Computed values

At the SCAN level, TiVN2 [P4/mmm] (remark: doubtful: a missing or small moment may come from starting with too little spin, or none) shows an energy of mixing from TiN and VN in the Fm-3m structure of 4.679 meV/atom.